[hybrid DFT (HSE06)] SrLa5In6 (Immm), (100) face, d_slab = 8.3 Å: density of electronic states g(E) within roughly 0.2 eV on either side of the Fermi level = 0.740 states/eV per atom
[DFT (r2SCAN)] Hf4VN4 (I4/m), (110) face, d_slab = 14.6 Å: density of electronic states g(E) within roughly 0.2 eV on either side of the Fermi level = 0.407 states/eV per atom
[HISS] Ti6Bi2N (P-3m1), (0001) surface, 4.8 Å film: density of electronic states g(E) within roughly 0.2 eV on either side of the Fermi level = 0.602 states/eV per atom
[DFT-PBEsol] FeCo2 (P-3m1), (10-10) face, d_slab = 10.2 Å: density of electronic states g(E) within roughly 0.2 eV on either side of the Fermi level = 1.027 states/eV per atom, spin polarization around the Fermi energy = -70.93 %, max. atomic spin moment ms = 2.884 μB